First-principles data

| Compound | Case | Functional | Remark | Unit-cell dimension a [angstrom] | c [angstrom] |
|---|---|---|---|---|---|
| wurtzite AlN alloyed with Ca and Ta at 16.7% and 8.33% of the cation sites, respectively | fully relaxed, single Al36Ca8Ta4N48 SQS | r²SCAN | not checked against measurements | 3.248 | 5.125 |
| layered hexagonal (held flat) ZnO with Mg on 50% of the cation sites | clamped to the wurtzite phase's (0001) plane at +3% biaxial strain, one quasi-random Zn24Mg24O48 cell | r²SCAN | not checked against measurements | 3.352 | 4.447 |